First-principles data

| crystal | system | theory | remark | activation barrier from the separately adsorbed reactants [eV] |
|---|---|---|---|---|
| reaction of adsorbed HCOOH with adsorbed Cl to give adsorbed HCOO and adsorbed HCl on Mo(110) pre-covered with 5.3 Cl atoms per nm² | A = 1.12 nm² | rev-vdW-DF2 | this method missed its lab check on clean surfaces' barriers; the layer rearranges into a higher form than its reference, and a lower one may exist; only an estimate, as no saddle converged | 0.92 |
| the reaction CH2CHCHCO* + O* → CHCHCHCO* + OH* on Ru(0001) | - | RPBE//rev-vdW-DF2 | - | 1.75 |